Simulation summary

Li6SbBi (R-3m) was studied in HSE06@PBE, where its calculated smallest direct gap equals 1.686 eV.
RuRhCo2 (Cmmm) (biaxially strained by +1.6% in the (001) plane) was studied in r2SCAN+rVV10, where its magnetic moment equals 1.57 μB/atom.